Simulation summary

| Compound | Symmetry | Method | Result |
|---|---|---|---|
| InNaSnTe₄ | I4̄ | DFT (PBEsol) | density 4.95 g/cm³ |
| NbO₄Tl | C2/c | r2SCAN meta-GGA | formation energy -2.0 eV/atom |